monoclinic C16H12ClNO2S (Cc, #9) / r2SCAN+rVV10 / number of electrons in occupied 2p states per N atom 3.6 / barycentre of the filled part of the N 2p band referenced to the valence band edge E_v -5.86 eV / number of electrons in occupied 3p states per S atom 3.8 / barycentre of the filled part of the S 3p band referenced to the valence band edge E_v -3.31 eV / number of electrons in occupied 3p states per Cl atom 5.0 / barycentre of the filled part of the Cl 3p band referenced to the valence band edge E_v -3.58 eV
trigonal CsSrDyBr6 (P-31c, #163) / r2SCAN+rVV10 / hole effective mass in the ab plane 12 m_e / hole effective mass along c 5.0 m_e